DFT results

## CsCl-type IrAl
HSE06 results
calculated energy band gap: 0.00 eV

## Ba4Pd2CuAuP4 [Imm2]
r2SCAN+SOC results
calculated energy band gap: 0.00 eV

## Li2BaCdSb2 [C2/m]
HSE06 results
calculated energy band gap: 0.40 eV

## RbPtO6I [P312]
HSE06 results
calculated energy band gap: 3.85 eV